DFT results

| Crystal | Space group | Theory | Formation energy per atom [eV atom⁻¹] |
|---|---|---|---|
| Li2GeS3 | Cmc21 | DFT (r2SCAN) | -1.03 |